| compound | space group | case | theory | remark | magnetic moment per atom [μB per atom] |
|---|---|---|---|---|---|
| Co4Si | #87 | spins parallel | DFT (LDA) | - | 0.81 |
| MnFeSe2 | #115 | - | r2SCAN+D3(BJ) | - | 1.01 |
| Fe7Pb | #139 | - | DFT (PBEsol) | - | 2.03 |
| Y3Ni2MnAl3 | #189 | spins 120° spiral | DFT (LDA) | - | 0.00 |
| Be5Fe | #216 | -3% uniaxial strain along [001] | hybrid DFT (HSE06) | - | 0.38 |
| Sc3VIr4 | #166 | - | TM | - | 0.25 |
| Gd3SbO3 | #12 | at 20 GPa | HISS | not the ground state | 3.00 |
| Mn6NiBi2 | #189 | - | DFT (PBEsol) | doubtful | 0.03 |